Compound; Case; Method; Remark; Result
MFM capacitor at V = 0 (film: Pca21 Hf0.5Zr0.5O2 (001), both electrodes: TiN (111) with Ti termination); N = 8 cation planes, ordered alloy, strained rock-salt TiN fitted to the film, atomically sharp single-domain model, polarization referenced to cubic fluorite, Nb replacing the electrode metal in the plane touching the top interface, polarization directed toward the top interface; HSE06 band edges on the r²SCAN+rVV10 line-up; this method missed its lab check; "φBn at the interface where P points from the electrode into the film 1.45 eV; electron Schottky barrier height with polarization pointing toward the interface 2.25 eV; hole injection barrier at the electrode from which the polarization points away 4.34 eV; hole SBH at the interface on the head side of the polarization vector 3.53 eV"
MFM capacitor at V = 0 (film: Pca21 Hf0.5Zr0.5O2 (001), both electrodes: Mo (110)); 8 cation planes thick, ordered alloy, bcc Mo strained to fit the film, abrupt single-domain model, polarization counted from cubic fluorite, with Ta in place of all the outermost cations and 1/2 O added for each outermost cation at its top interface, polarized toward the top interface; PBEsol with a finer k-mesh on r²SCAN+rVV10 geometries; the same calculation in HSE06 missed its lab check; electron Schottky barrier height with polarization pointing toward the interface 1.15 eV